Cs3VO(CO3)(O2)2 (space group Cm, #8) by r²SCAN → bulk-to-shear modulus ratio 2.82, speed of sound (longitudinal) 3.09 km/s, transverse speed of sound 1.52 km/s, average sound velocity 1.71 km/s, Debye characteristic temperature 190 K, glass limit of κ_lat 0.48 W m-1 K-1
Sr2AuZn2 (space group Amm2) by r²SCAN → ħω_p (intraband, unscreened) 4.70 eV, minimum Drude plasma frequency over polarization directions 4.62 eV, lowest plasmon energy 9.61 eV, localized surface plasmon resonance quality factor −ε_1/ε_2 at 633 nm 0.92, solar absorptance of an opaque sample 34 %, luminous transmittance of a 10 nm thick film 47 %
LaSnSb2 (space group C222_1, #20) by r2SCAN+rVV10 → nearest-neighbour spacing d(Sn–Sn) 2.97 Å, Sn–Sb nearest-neighbor distance 2.99 Å, nearest-neighbour spacing d(Sb–Sb) 3.20 Å, La–Sb nearest-neighbor distance 3.31 Å
Cs2Li2TiS4 (space group P4_2/mcm, #132) by r2SCAN+rVV10 → hole eff. mass (ab plane) 1.6 m0, hole effective mass along [001] 1.3 m0
BeInVF6 (space group P1, #1) by r2SCAN+U+rVV10 → vanadium site moment 1.49 μB
La4Co3RuSi4 (space group P-4m2, #115) by r²SCAN → Ru 4d orbital occupancy per atom 7.4, centroid of the occupied Ru 4d PDOS (E_F = 0) -2.79 eV, Si 3p orbital occupancy per atom 2.9, centroid of the occupied Si 3p PDOS (E_F = 0) -2.99 eV
ordered ZnI1.5Br0.5 (space group Pmm2, #25) by r2SCAN+rVV10 → Br-site V_zz -26.7 ×10²¹ V/m², bromine electric field gradient (EFG) asymmetry parameter 0.99, magnitude of the Br quadrupole coupling constant 199 MHz, highest zero-field quadrupole resonance frequency of the Br nuclei 115 MHz
Sn(AsO4)F (space group Pnma, #62) by r²SCAN → bulk-to-shear modulus ratio 1.65, speed of sound (longitudinal) 4.56 km/s, transverse speed of sound 2.64 km/s, average sound velocity 2.93 km/s, Debye characteristic temperature 363 K, glass limit of κ_lat 0.95 W m-1 K-1
TbAuSn (space group P63mc) by r²SCAN → Au–Sn nearest-neighbor distance 2.81 Å, Tb–Au nearest-neighbor distance 2.98 Å
NpO2(SeO3) (space group P2_1/m, #11) by r2SCAN+rVV10 → Np 6d orbital occupancy per atom 1.6, occupied Np 6d band center relative to the valence band maximum -4.01 eV, Np 5f orbital occupancy per atom 3.7, occupied Np 5f band center relative to the valence band maximum -1.88 eV, Se 4p orbital occupancy per atom 2.0, occupied Se 4p band center relative to the valence band maximum -5.27 eV
KAuNpSe3 (space group Cmcm) by r2SCAN+rVV10 → gold site moment -0.05 μB, neptunium site moment 3.12 μB
Mg2Zr3Rh3 (space group P6_3/mcm, #193) by r²SCAN → Zr 4d orbital occupancy per atom 3.0, centroid of the occupied Zr 4d PDOS (E_F = 0) -2.27 eV, Rh 4d orbital occupancy per atom 8.5, centroid of the occupied Rh 4d PDOS (E_F = 0) -2.82 eV